Simulation summary

tetragonal Mg3Sc4Zr [P4/mmm, tetragonal] | r2SCAN+rVV10+SOC | V/N 23.4 Å³/atom
orthorhombic Li4CuNBr2 [Immm, orthorhombic] | HISS | K0 37 GPa
trigonal Mg2Pd3Sb [P-3m1, trigonal], (0001) in-plane biaxial strain of +1.2% | HSEsol | DOS within ~0.2 eV of EF 0.296 states/eV per atom | direction-averaged in-plane stress σip (positive for tension) 2.578 GPa
rhombohedral ZnIn2TiO6 [R3, rhombohedral] | DSH | calculated bandgap energy 4.90 eV
tetragonal BaZrPb2O6 [P4mm, tetragonal] | mBJ (remark: doubtful) | direction-averaged hole mass mh (harmonic mean) 0.692 m₀
hexagonal magnesium boron nitride [P6_3/mmc, hexagonal], (11-20) in-plane biaxial strain of +1% | HSE06 | lattice strain perpendicular to the (11-20) planes -0.839 %
Sc2RhNi [P4/mmm] | vdW-DF-cx | formation energy per atom -0.78 eV per atom
Cu2CdGeSSe3 [Cm], at 2 GPa | OFR2 | V/N 21.3 Å³/atom
orthorhombic Mg2Zn2S3Te [Amm2, orthorhombic], under an applied pressure of 4 GPa | r²SCAN | V/N 22.0 Å³/atom
tetragonal gallium niobate [I-4, tetragonal], +2% [110] uniaxial strain, lateral dimensions fixed | GW (G0W0 from HSE06) | calculated lowest direct band-gap energy E_dir 7.521 eV
Zr3Se3S2Te [P1] | rVV10 | calculated lowest direct band-gap energy E_dir 0.851 eV
tetragonal CsRbTe [P4/nmm, tetragonal], (001) in-plane biaxial strain of -3% | r²SCAN | V/N 54.1 Å³/atom
trigonal GaAl3P3As [P3m1, trigonal] | r2SCAN+D3(BJ) | calculated lowest direct band-gap energy E_dir 2.030 eV
CdZnSSe [Pmm2], +2.4% biaxial strain in the (001) plane, other dimensions held | MACE-MPA-0 (machine-learned potential) | E_strain 9.003 meV per atom | direction-averaged in-plane stress σip (positive for tension) 2.287 GPa
orthorhombic trifluorophosphine [Ama2, orthorhombic] | HSE06+BSE | ground-state direct-exciton binding energy 2.827 eV | lowest optically allowed excitonic transition energy 4.629 eV | index of refraction at 589 nm (excitons included) 1.536
monoclinic RbNaMgO2 [C2/c, monoclinic], under an applied pressure of 15 GPa | r²SCAN | distance from magnesium to the furthest atom in its first coordination sphere 1.937 angstrom | change in cell volume -16.04 %
monoclinic Pb2MgSnSe4 [P2/m, monoclinic], [010] axis strained uniaxially by +2.25% | HISS | V/N 26.8 Å³/atom
tetragonal HfTaMg2 [P4/mmm, tetragonal] | PET-OMat-S (machine-learned potential) | elastic tensor component C44 71.80 GPa | VRH Poisson's ratio 0.315
orthorhombic TiMo2B4 [Immm, orthorhombic] | rMS-RPBEl | V/N 9.6 Å³/atom
tetragonal Cs2GeCl2Br2 [I4/mmm, tetragonal] | PBEsol | softest optical mode frequency at q = 0 (negative if unstable) -110.9 cm⁻¹
orthorhombic CaZr2SeO8 [Cmmm, orthorhombic] | r²SCAN | me* 0.75 m₀
Au2Al [P63/mmc] | HSE06 (remark: doubtful: it relaxed to a cell whose proportions differ from the given one's by over 8%; without LO-TO splitting) | ω_max(Γ) 309 cm⁻¹
Cd2ZnTe3 [Cmc21] | PET-OMat-S (machine-learned potential) (remark: without LO-TO splitting) | ω_max(Γ) 173 cm⁻¹
triclinic RbCdIrBr5Cl [P1, triclinic] | PBEsol | average ε∞ 3.663 | directionally averaged long-wavelength refractive index 1.914
tetragonal Ta2Sn [I4/mmm, tetragonal] | r²SCAN | elastic tensor component C13 115.7 GPa | elastic tensor component C33 321.6 GPa | elastic tensor component C44 97.88 GPa | VRH Poisson's ratio 0.282 | vL (polycrystal) 4.610 km s⁻¹ | polycrystalline shear wave velocity 2.539 km s⁻¹
rhombohedral Zn3Ga2O6 [R3m, rhombohedral] | r²SCAN (remark: without LO-TO splitting) | ω_max(Γ) 676 cm⁻¹
MoIr4Al3 [P4/mmm] | r²SCAN | softest optical mode frequency at q = 0 (negative if unstable) 68.70 cm⁻¹
orthorhombic W3Ag [Cmmm, orthorhombic] | LDA | formation energy per atom 0.30 eV per atom
GaAl3P2Bi2 [R3m], -0.75% biaxial strain in the (0001) plane | PBEsol (remark: without LO-TO splitting) | ω_max(Γ) 415 cm⁻¹
NiAgBi4 [P4/mmm] | LDA (remark: without LO-TO splitting) | ω_max(Γ) 119 cm⁻¹
monoclinic PdPtZn10 [C2/m, monoclinic] | rev-vdW-DF2 (remark: doubtful: it includes the strain energy of another functional's geometry) | ΔE_mix vs. Cmmm PdZn5 and Cmmm PtZn5 -0.403 meV per atom
rhombohedral CdNiC2O6 [R-3, rhombohedral], (0001) in-plane biaxial strain of -1% | HSE06 | lattice strain perpendicular to the (0001) planes 1.211 %